Computed values

- Sr2SnTiO6 in P4/mmm: DFT-PBEsol bulk modulus 170 GPa
- MgCdZn2O4 in P3m1: MACE-MPA-0 (machine-learned potential) bulk modulus 106 GPa
- Co-Pt-Ni compound Co₃Pt₂Ni₂ in I4/mmm: EAM (force field) bulk modulus 188 GPa
- Mg2CdZnO4 in Cm: DFT-PBE bulk modulus 110 GPa